Simulation summary

Crystal & Space group & Case & Method & Result \\
\hline
trigonal CsGeBiBr$_{6}$ & P312 & - & PET-MAD-S 1.6 (machine-learned potential) & K$_{0}$ 15 GPa \\
silicon & - & Nb$_{\mathrm{Si}}$ defect, 1 in 32 & r²SCAN & net μ$_{spin}$ per cell 1 Bohr magnetons; largest atomic spin magnetic moment 0.626 Bohr magnetons \\
tetragonal MgIr$_{2}$O$_{6}$ & P4$_{2}$/mnm & - & r²SCAN & cell parameter a 4.520 Å; lattice constant c 9.276 Å; mass per unit volume 8.845 g/cm³; average nearest-neighbor distance 1.940 Å; minimum atomic pair distance r$_{min}$ 1.921 Å \\
(010)-oriented orthorhombic Pb$_{3}$Sn$_{2}$Se$_{5}$ surface & Immm & 9.1 Å film & GGA-PBEsol & valence band maximum below the vacuum level 4.3 eV \\